Cd₂Hg₂ZnSe₂S₃ in Cm by PBEsol+D3 (remark: doubtful: it includes the strain energy of another functional's geometry) => Cd₂Hg₂ZnS₅–Cd₂Hg₂ZnSe₅ mixing energy (Cm endmembers as reference) -1.196 meV atom⁻¹